Calculations on RuV2O6 in P42/mnm with DFT-r2SCAN yield a net magnetization of 0.0 μ_B/atom.